Simulation summary

With r²SCAN, we obtain for intermetallic V2Pd3 in I4/mmm, no. 139 a volume of 14.5 Å³ per atom.